[MACE-MPA-0+D3(BJ) (machine-learned potential)] Ba2Ca2Cd2AsPBi2 [Cm]: formation energy from the elements = -0.85 eV/atom
[hybrid DFT (HSE06)] Pb7S5Se2 [R-3m]: computed smallest direct gap = 0.846 eV